Simulation summary

When aqueous Sc-N scission with H$_3$PO$_4$ as the etching species (Sc(OH)$_2$(H$_2$O)-NHSc(OH)$_2$(H$_2$O) cluster for ScN) (3 extra explicit H2O, [etchant] = 1 M, incoming ligand coordinates to the metal first) is calculated with ωB97M-V/SMD//B3LYP-D4 (remark: this method missed its lab check; includes the metal's uptake of water; the metal may hold too few waters; forms with a further bridge, which can be much lower, were left out), the G(reactant complex) − G(separated reactants) at 25 °C is -98.4 kJ mol⁻¹, the ΔG‡(TS1) vs. separated reactants (Sc–O formation, 25 °C) is -91.7 kJ mol⁻¹, the ΔG of the first intermediate (bond unbroken, new non-aqua ligand on the metal) vs. separated reactants at 25 °C is -138.1 kJ mol⁻¹, the ΔG‡(TS2) with respect to the separated reactants for Sc–O bond formation at 25 °C is -98.9 kJ mol⁻¹, the ΔG(separated reactants → Int2) at 25 °C, with the bond still intact and a new ligand other than water on the metal is -138.2 kJ mol⁻¹ and the Gibbs free energy of the product complex relative to the separated reactants at 25 °C is -191.3 kJ mol⁻¹.
We ran ωB97M-V/C-PCM//B3LYP-D4 on Si-F cleavage by NH$_3$(aq) in SiF$_3$-F (associative pathway, 3 additional explicit waters, etchant concentration 1 mol/L) (remark: this method missed its lab check) and found that its G(reactant complex) − G(separated reactants) at 25 °C is 37.6 kJ mol⁻¹, its G$_{rel}$ of the 1st intermediate (adduct, T = 25 °C, referenced to separated reactants) is -63.5 kJ mol⁻¹, its Gibbs energy ΔG at 25 °C of transition state 2 (2 hydrogen transfers) referenced to infinitely separated reactants is -10.1 kJ mol⁻¹, its Gibbs free energy change from the separated reactants to the second intermediate, an adduct, at 25 °C is -11.2 kJ mol⁻¹, its ΔG(isolated reactants → TS3) at 25 °C with the Si-N bond forming in TS3 is 16.0 kJ mol⁻¹ and its G$_{rel}$ of the 3rd intermediate (adduct, T = 25 °C, zero at isolated reactants) is -45.1 kJ mol⁻¹.
We ran r²SCAN-D4/SMD//B3LYP-D4 on the aqueous cleavage of the Zn-O bond of Zn(OH)(H2O)2-OSn(OH)3 (a cluster model of an oxide of In, Ga, Zn or Sn, such as IGZO or ITO) by HF with H3O⁺ (3 additional explicit water molecules, 1 M preassociated etchant, incoming ligand binds to the metal first) (remark: this method missed its lab check; includes the metal's uptake of water; the metal may hold too few waters; forms with a further bridge, which can be much lower, were left out) and found that its G(reactant complex) − G(separated reactants) at 25 °C is -118.3 kJ mol⁻¹, its ΔG‡(TS1) vs. separated reactants (Zn–F formation, 25 °C) is -112.4 kJ mol⁻¹, its ΔG of the first intermediate (bond unbroken, new non-aqua ligand on the metal) vs. separated reactants at 25 °C is -132.7 kJ mol⁻¹, its relative Gibbs energy of TS2 (hydrogen transfer, 25 °C, separated reactants as zero) is -112.6 kJ mol⁻¹, its ΔG(separated reactants → Int2) at 25 °C, with the bond still intact and a new ligand other than water on the metal is -122.6 kJ mol⁻¹ and its Gibbs free energy of the product complex relative to the separated reactants at 25 °C is -108.9 kJ mol⁻¹.
We ran LC-ωPBE-D3(BJ)/SMD//B3LYP-D4 on the cleavage of the Si(OH)-Si backbond by HF$_2$⁻ in water at a corner of the H-capped Si10 cage model of Si(111) (associative pathway, 3 additional explicit waters, etchant concentration 1 mol/L) (remark: this method missed its lab check) and found that its G(reactant complex) − G(separated reactants) at 25 °C is 20.2 kJ mol⁻¹, its ΔG‡(TS1) vs. separated reactants (Si–F formation, 25 °C) is 64.4 kJ mol⁻¹, its G$_{rel}$ of the 1st intermediate (adduct, T = 25 °C, referenced to separated reactants) is 56.7 kJ mol⁻¹, its second-intermediate free energy referenced to the free reactants (bond broken, entering group bonded to the centre, 25 °C) is 68.9 kJ mol⁻¹, its ΔG(separated reactants → TS3) at 25 °C with 2 H transfers in TS3 is 90.8 kJ mol⁻¹ and its Gibbs free energy of the product complex relative to the separated reactants at 25 °C is -44.2 kJ mol⁻¹.
We ran r²SCAN-D4/SMD//B3LYP-D4 on rupture of the Si–O linkage of Si(OH)$_2$F-OSi(OH)$_3$ (a molecular model of SiO$_2$) on attack by HF together with HCl in water (1 M pre-complexed etchant, +3 explicit H2O, associative route) (remark: this method missed its lab check) and found that its G(reactant complex) − G(separated reactants) at 25 °C is 5.3 kJ mol⁻¹, its Gibbs free energy difference ΔG at 25 °C of transition state 1 (Si-F formation accompanied by H transfer) with respect to the sum of the isolated reactants is 33.2 kJ mol⁻¹, its G$_{rel}$ of the 1st intermediate (adduct, T = 25 °C, referenced to separated reactants) is 20.1 kJ mol⁻¹, its Gibbs free energy change from the separated reactants to the second intermediate, an adduct, at 25 °C is 18.7 kJ mol⁻¹, its ΔG(separated reactants → Si-O cleavage TS3) at 25 °C is 29.1 kJ mol⁻¹ and its Gibbs free energy of the product complex relative to the separated reactants at 25 °C is 1.3 kJ mol⁻¹.
We ran r²SCAN-D4/SMD//B3LYP-D4 on the aqueous SiH(SiH$_3$)$_2$-H + HF$_2$⁻ reaction (Si-H cleavage, Si cluster model) (associative pathway, 2 additional explicit waters, etchant concentration 1 mol/L) (remark: this method missed its lab check) and found that its G(reactant complex) − G(separated reactants) at 25 °C is 28.4 kJ mol⁻¹, its ΔG‡(TS1) vs. separated reactants (Si–F formation, 25 °C) is 72.5 kJ mol⁻¹, its Gibbs energy of the addition intermediate at 25 °C measured from the isolated reactants is 65.5 kJ mol⁻¹, its Gibbs free energy ΔG at 25 °C of the second transition state, in which the Si–H bond breaks and hydrogen is transferred, referenced to infinitely separated reactants is 68.1 kJ mol⁻¹ and its Gibbs free energy of the product complex relative to the separated reactants at 25 °C is -41.0 kJ mol⁻¹.
We ran PBE0-D3(BJ)/SMD//B3LYP-D4 on the Si-N bond-breaking reaction in wet etching of silicon nitride (modeled as a Si(NH$_2$)$_3$-N(SiH$_3$)$_2$ cluster) by aqueous HF$_2$⁻ with NH$_4$⁺ (1 M pre-complexed etchant, +3 explicit H2O, associative route) (remark: this method missed its lab check) and found that its G(reactant complex) − G(separated reactants) at 25 °C is 3.5 kJ mol⁻¹, its ΔG‡(TS1) vs. separated reactants (Si–F formation, 25 °C) is 29.1 kJ mol⁻¹, its G$_{rel}$ of the 1st intermediate (adduct, T = 25 °C, referenced to separated reactants) is -25.2 kJ mol⁻¹, its Gibbs energy ΔG at 25 °C of transition state 2 (2 hydrogen transfers) referenced to infinitely separated reactants is -0.1 kJ mol⁻¹, its Gibbs free energy change from the separated reactants to the second intermediate, an adduct, at 25 °C is -19.4 kJ mol⁻¹ and its ΔG(isolated reactants → TS3) at 25 °C with the Si-F bond forming in TS3 is 0.4 kJ mol⁻¹.
We ran LC-ωPBE-D3(BJ)/SMD//B3LYP-D4 on the oxidation of the Si-Si bond in the silicon cluster model SiH$_2$(OH)-Si(SiH$_3$)$_3$ by H$_2$O$_2$ in aqueous solution (stepwise oxidation mechanism, 3 additional explicit waters, etchant concentration 1 mol/L) (remark: this method missed its lab check) and found that its G(reactant complex) − G(separated reactants) at 25 °C is 22.6 kJ mol⁻¹, its Gibbs free energy difference ΔG at 25 °C of transition state 1 (Si-O formation accompanied by H transfer) with respect to the sum of the isolated reactants is 78.1 kJ mol⁻¹, its Gibbs free energy change from the separated reactants to the second intermediate, an adduct, at 25 °C is 39.9 kJ mol⁻¹, its Gibbs energy of the third transition state relative to the separated reactants (Si-O forms, Si-Si breaks, O-O breaks and H transfer, 25 °C) is 107.6 kJ/mol and its Gibbs free energy of the product complex relative to the separated reactants at 25 °C is -469.4 kJ mol⁻¹.